- PtAs2 in C2/c: DFT (PBE) softest optical mode frequency at q = 0 (negative if unstable) 60.31 cm^-1
- Al1 B1 C1 Te1 in P3m1: rVV10 softest optical mode frequency at q = 0 (negative if unstable) -79.04 cm^-1